First-principles data

MeNH2 adsorbed on Ir(111), with a quarter layer of O in fcc hollows (2×2), molecular adsorption, coverage 0.98 nm⁻² by r²SCAN+rVV10 => min. d(N–Ir), adsorbate N to surface Ir 2.15 Å, shortest donor-H-to-acceptor distance in N-H···O hydrogen bonds from the adsorbate 2.29 Å, largest Δd(C-N) on adsorption 0.016 Å, largest Δd(N-H) on adsorption 0.007 Å, largest Δd(C-H) on adsorption -0.006 Å